Simulation summary

bulk SnF4 (space group I4/mmm), etch reaction SnF4(s) + 4 H2O(g) → Sn(OH)4(g) + 4 HF(g) by r2SCAN+rVV10 => overall reaction energy per removed atom 3.27 eV
α-cristobalite SiO2(101) with 4.9 single silanols per nm², band of the Si-O stretch of OH bonded to Si (mixed with the bend of OH bonded to Si; motion of the slab's own bonds; the lower in wavenumber of 2 such; 2 modes per cell) at the reacting site before the step B-O-H* + Hf(NMe2)4 → B-O-Hf(NMe2)3* + HNMe2 (earlier: BCl3 binds at O-H and loses Cl as HCl, then H2O replaces the grafted group's Cl with OH, releasing HCl (twice)), 1.6 nm² cell by r2SCAN+rVV10 (remark: such values missed their lab check in r2SCAN+rVV10) => intensity-weighted ⟨ν̃_harm⟩ 943 cm^-1
a-Ta2O5 functionalized with OH at 4.7 groups/nm², surface O atom (bonded to H and Ta, and to Ta of the adsorbate; level with the adsorbate-free surface's top heavy atom) beside the adsorbed product of the step O-Ta(NMe2)4* + H2O → O-Ta(NMe2)3(OH)* + HNMe2 (earlier: Ta(NMe2)5 binds at O-H and loses NMe2 as HNMe2), coverage = 0.79/nm2 by HSE06 ΔSCF on r2SCAN+rVV10 geometries (remark: its lab check passed, but had no case like this; one small patch, and a learned potential made the glass; the surface is metastable, as it has a lower form; the product may have lower forms) => EB(O 1s) (adsorbate-free surface E_vac = 0, calibrated to one experimental line) 536.93 eV, ΔEB(O 1s) relative to the substrate line 1.62 eV
fluorinated β-Ga2O3(010) with 11.6 F/nm², ligand transfer F* + SiBr4 → Br* + SiFBr3, which hands Br to a top Ga atom (originally bonded to 3 F and 2 O), A = 1.37 nm² per surface cell by HSE06-D3(BJ)//r2SCAN+rVV10 (remark: not checked against measurements; the surface is metastable, as it has a lower form) => energy of the deepest minimum found relative to the separated reactants -2.00 eV, reaction energy from the strongest-bound state located to the separated products 0.80 eV
a-In-Ga-O (cation ratio In:Ga = 3:1), O atom (bonded to 2 In and 1 Ga; 3.74 Å from the defect) at an O vacancy holding one H (charge -1; as H on metal; the missing O was bonded to 3 In and 1 Ga; nearest metals In at 1.9 Å, In at 2.0 Å, Ga at 2.1 Å, In at 2.7 Å and Ga at 3.7 Å) by LAK on r2SCAN geometries (remark: such values missed their lab check; a learned potential made the glass; it may ionize in a larger cell; metals trap two of the electrons, and in HSE06 such forms are almost never as stable as charge +1; the sign means little, as η is near 1) => ¹⁷O C_Q -3.25 MHz
tetragonal strontium titanate (space group I4/mcm), substitutional Mn impurity at the Ti site, charge -2, spin 5/2, about Ci symmetry, nucleus: Ti with 6 O at 1.81 to 2.03 Å, 3.88 Å from the atom with the most spin, mean of 4 alike by HSE (remark: hardly checked against measurements for such a metal; some of the distortion may be the host's own) => principal value of A(⁴⁷Ti) with the smallest magnitude -0.02 MHz, principal value of A(⁴⁷Ti) with the second-largest magnitude -0.04 MHz, principal titanium-47 hyperfine parameter of greatest magnitude -0.51 MHz, a_iso^core(⁴⁷Ti) 0.41 MHz
Y-doped polar orthorhombic HfO2 (Pca2₁) with Y on 6.25% of cation sites and charge-compensating vacancies on 1.56% of O sites, (111)-oriented film at 0% epitaxial strain, biaxial, one Hf30Y2O63 special quasirandom structure, uniform switching in which polar layers become spacers and vice versa by r2SCAN+rVV10 => volume per cation site at the transition state 33.37 Å3, calculated Eg (at the transition state) 4.3 eV
aqueous-phase Si–N bond cleavage by H2O in the silicon nitride model cluster Si(NH2)2(OH)-NHSiH3, no further explicit waters, etchant at 1 mol/L, associative path by r2SCAN-D4/SMD//B3LYP-D4 (remark: this method missed its lab check; the change with temperature is unreliable; probably overstates the barrier, as another protonated group would leave first; ωB97M-V's Si-N barriers are far below those from measured etch rates) => lg(k/s⁻¹) per bond from Eyring theory in pure H2O at 80 °C -0.6, lg(k/s⁻¹) per bond from Eyring theory in pure H2O at 160 °C 1.0
Y(OH)F(H2O)–OY(OH)2(H2O) + H3O⁺(aq) (Y–O acid hydrolysis, Y2O3 cluster model), explicit solvation by 3 extra waters, 1 molar etchant, hydrolytic mechanism by LC-ωPBE-D3(BJ)/SMD//B3LYP-D4 (remark: this method missed its lab check; the metal has fewer neighbors than in many solids, so may react far more easily than its film; the metal may hold too few waters; ωB97M-V's barriers on metals are below measured ones; forms with a further bridge, which can be much lower, were left out) => activation free energy at 25 °C (largest rise from the reactants or any earlier minimum) 45.6 kJ/mol
gaseous CoCp(NMe3), name: (cyclopentadienyl)(trimethylamine)cobalt by binary-encounter-Bethe (BEB) theory on G0W0 levels//ωB97X-D3(BJ) (remark: not checked against measurements) => total electron-impact ionization cross section at 8 eV 0.779 Å², total electron-impact ionization cross section at 10 eV 2.06 Å², total electron-impact ionization cross section at 12 eV 3.32 Å², total electron-impact ionization cross section at 15 eV 6.21 Å², total electron-impact ionization cross section at 20 eV 12.0 Å², total electron-impact ionization cross section at 30 eV 20.7 Å²
clean wurtzite ZnO(10-10), ordered monolayer of the alcohol C18H38O (R-OH → RO* + H*, R = octadecyl, H* on a surface anion), areal density 2.98 nm⁻², 1-molecule supercell by optB88-vdW on rev-vdW-DF2 geometries (remark: this kind of calculation missed its lab check; such changes were mostly too negative) => vacuum level shift ΔE_vac on coating, excluding band bending -0.77 eV
reaction [TiO(OH)4]²⁻ + C2H5NO2 ⇌ [TiO(C2H3NO2)(OH)2]²⁻ + 2 H2O in aqueous solution, ligand, in any protonation state: acetohydroxamate by ωB97M-V/SMD//B3LYP-D4 with 12 explicit outer waters (remark: not checked against measurements, and ωB97M-V/SMD's mean absolute error on binding constants is 2.5 log units) => base-10 logarithm of the equilibrium constant at 25 °C 6.5, standard Gibbs free energy of reaction at 25 °C -37.2 kJ/mol
amorphous In-Ga-Zn oxide (In:Ga:Zn = 2:3:1), Ga atom (bonded to 4 O; 2.85 Å from the defect) at an O vacancy holding one H (charge +1; as H on metal; the missing O was bonded to 2 In and 1 Ga; nearest metals Ga at 1.9 Å, In at 1.9 Å, In at 2.5 Å, Ga at 2.9 Å and Zn at 3.0 Å) by r²SCAN (remark: such values missed their lab check; a learned potential made the glass) => ⁷¹Ga QCC (C_Q) 6.1 MHz, quadrupolar asymmetry 0.87
gaseous SnF4(NMe3), name: tetrafluoro(trimethylamine)tin by G0W0@ωB97X-D3(BJ)//ωB97X-D3(BJ) (remark: not checked against measurements) => negative of the energy of occupied level 14 relative to vacuum, counted from the highest, degenerate levels grouped 18.9 eV, negative of the energy of occupied level 15 relative to vacuum, counted from the highest, degenerate levels grouped 21.5 eV, negative of the energy of occupied level 16 relative to vacuum, counted from the highest, degenerate levels grouped 24.5 eV, negative of the energy of occupied level 17 relative to vacuum, counted from the highest, degenerate levels grouped 30.5 eV, negative of the energy of occupied level 18 relative to vacuum, counted from the highest, degenerate levels grouped 35.1 eV, negative of the energy of occupied level 19 relative to vacuum, counted from the highest, degenerate levels grouped 35.7 eV
rutile TiO2 (space group P42/mnm), Pd on Ti's site, net spin 0 μB at charge 0 and 1 μB at charge -1 by HSE (remark: depends on the cell's size; the host also self-traps holes; such values missed their lab check) => spectral width of the emission at T = 0 K (h⁺ capture, initial q = -1) 0.55 eV
reaction Pt(CH3)3Cp(g) + 23 O3(g) → Pt(s) + 8 CO2(g) + 23 O2(g) + 7 H2O(g) by RPBE//rev-vdW-DF2 (remark: this method missed its lab check, putting depositions too far uphill) => ΔE_rxn (electronic) -82.27 eV, ΔrG at 200 °C, pi = 1 bar for every gas -91.25 eV, ΔrG at 300 °C, pi = 1 bar for every gas -93.22 eV, ΔrG at 400 °C, pi = 1 bar for every gas -95.13 eV